First-principles data

We ran LAK on r2SCAN geometries on β-Ga2O3:Se (C2/m, [Se] = 6.3×10²⁰ cm⁻³, on 1.11% of O sites) (dopants neutral and periodically arranged, site beside 3 Ga, 1 of which tetrahedral, cell fixed at undoped r2SCAN, no SOC) (remark: not checked against measurements) and found that its dopant scattering potential for electrons (rms matrix element times cell volume, between states 0.56 Å⁻¹ apart and 0.92 eV from the band edge) is 14 eV Å³.
When cubic SrTiO3 (Pm-3m) with Y on 12.5% of the Sr sites (2.1×10²¹ cm⁻³) (periodic array of neutral dopants, at the undoped r2SCAN lattice, no spin-orbit coupling) is calculated with HSE06 on r2SCAN geometries (remark: not checked against measurements; forms that distort the whole host were lower), the dopant scattering potential for electrons (rms matrix element times cell volume, between states 0.80 Å⁻¹ apart and 0.09 eV from the band edge) is 7 eV Å³.